Computed values

Crystal; Case; Functional; Remark; Log10 of the uptake rate on H-terminated SiGe over that on SiO2 (150 °C); Log10 of the uptake rate on H-terminated SiGe over that on SiO2 (250 °C); Log10 of the uptake rate on H-terminated SiGe over that on SiO2 (350 °C)
Si0.5Ge0.5(100)-(2×1) with one H on each dimer atom versus amorphous SiO2 with 4.1 OH per nm²; initial uptake of (cyclopentadienyl)tris(dimethylamido)hafnium with no inhibitor, precursor at 10 Pa; transition-state theory on optB88-vdW//r2SCAN+rVV10 (no better than guessing on published processes); "r2SCAN+rVV10 missed its lab check on sticking probabilities; first steps on ideal surfaces, not a film's selectivity; one patch of a glass that a learned potential made; the slab has a lower form; this approach missed its lab check on selectivity"; -0.7; -1.7; -2.4